First-principles data

Ga2Zn2Ir3 (R-3m, no. 166) was studied in DFT-r2SCAN, where its product of resistivity and electron mean free path along the least favourable axis equals 16.5 ×10⁻¹⁶ Ω m².
La6SiP2S3 (C2/m, no. 12) was studied in r2SCAN+rVV10, where its product of resistivity and electron mean free path along the least favourable axis equals 27.5 ×10⁻¹⁶ Ω m².
ZnPt7Ge2 (I4/mmm, no. 139) was studied in DFT-r2SCAN, where its product of resistivity and electron mean free path along the least favourable axis equals 17.0 ×10⁻¹⁶ Ω m².
Ga2Fe3Y (P6/mmm, no. 191) was studied in DFT-r2SCAN, where its product of resistivity and electron mean free path along the least favourable axis equals 23.7 ×10⁻¹⁶ Ω m² and its transport spin polarization equals 59 %.
RuCoLa3 (P21/m, no. 11) was studied in DFT-r2SCAN, where its product of resistivity and electron mean free path along the least favourable axis equals 51.8 ×10⁻¹⁶ Ω m².
Within DFT-r2SCAN, AlNi6W (P4/mmm, no. 123) is found to have a product of resistivity and electron mean free path along the least favourable axis of 31.6 ×10⁻¹⁶ Ω m².
Within DFT-r2SCAN, La3CoCu (P-1) is found to have a product of resistivity and electron mean free path along the least favourable axis of 28.6 ×10⁻¹⁶ Ω m².
Within DFT-r2SCAN, AuCaBa (Pbca, no. 61) is found to have a product of resistivity and electron mean free path along the least favourable axis of 54.5 ×10⁻¹⁶ Ω m².
FeZrSc2 (Cmcm, no. 63) was studied in DFT-r2SCAN, where its product of resistivity and electron mean free path along the least favourable axis equals 52.3 ×10⁻¹⁶ Ω m².
IrRh2La6 (P21/c, no. 14) was studied in DFT-r2SCAN, where its product of resistivity and electron mean free path along the least favourable axis equals 34.1 ×10⁻¹⁶ Ω m².
CuBaGe (Pnma, no. 62) was studied in DFT-r2SCAN, where its product of resistivity and electron mean free path along the least favourable axis equals 160 ×10⁻¹⁶ Ω m².
Within DFT-r2SCAN, Cu3Ni2La2 (C2/m, no. 12) is found to have a product of resistivity and electron mean free path along the least favourable axis of 45.7 ×10⁻¹⁶ Ω m².
Ga6AgY (P4/mmm, no. 123) was studied in DFT-r2SCAN, where its product of resistivity and electron mean free path along the least favourable axis equals 35.6 ×10⁻¹⁶ Ω m².
ordered Zr0.75Ti0.25Sb (R3, no. 146) was studied in DFT-r2SCAN, where its product of resistivity and electron mean free path along the least favourable axis equals 19.3 ×10⁻¹⁶ Ω m².
Al2Au2MgLa (P-3m1, no. 164) was studied in DFT-r2SCAN, where its product of resistivity and electron mean free path along the least favourable axis equals 26.7 ×10⁻¹⁶ Ω m².
Within DFT-r2SCAN, AlZnMg (Imma, no. 74) is found to have a product of resistivity and electron mean free path along the least favourable axis of 10.8 ×10⁻¹⁶ Ω m².